At the DFT-LDA level, SnGeZrF8 [Cm] (remark: doubtful: it includes the strain energy of another functional's geometry) shows a mixing energy relative to Ge2ZrF8 and Sn2ZrF8 in the C2/m structure of -0.663 meV/atom.